Simulation summary

We ran ωB97X-D3(BJ) on gaseous FeH(CO)4 (name: tetracarbonylhydridoiron) and found that its ZPE is 1.116 eV.

We ran ωB97X-D3(BJ) on gaseous Si(OMe)3(OtBu)⁺ (doublet, cation of: (tert-butoxy)trimethoxysilane) and found that its ZPE is 6.935 eV.

When gaseous SnMe2F2 (name: difluorodimethyltin) is calculated with ωB97X-D3(BJ), the ZPE is 2.088 eV.

We ran ωB97X-D3(BJ) on gaseous Ni(PH3) (name: (phosphine)nickel) and found that its ZPE is 0.744 eV, its ω_min (harmonic) is 446 cm-1 and its highest normal-mode frequency (harmonic) is 2448 cm-1.

We ran ωB97X-D3(BJ) on gaseous GaBr3(NHMe2) (name: tribromo(dimethylamine)gallium) and found that its ZPE is 2.718 eV.

We ran ωB97X-D3(BJ) on gaseous TiCpBr3⁺ (doublet, cation of: tribromo(cyclopentadienyl)titanium) and found that its ZPE is 2.426 eV.

We ran ωB97X-D3(BJ) on gaseous Rh(Me-amd)2⁻ (singlet, anion of: bis(N,N'-dimethylacetamidinato)rhodium) and found that its ZPE is 7.084 eV.

We ran ωB97X-D3(BJ) on gaseous ZrMe⁻ (triplet, anion of: methylzirconium) and found that its ZPE is 0.872 eV, its ω_min (harmonic) is 340 cm-1 and its highest normal-mode frequency (harmonic) is 3023 cm-1.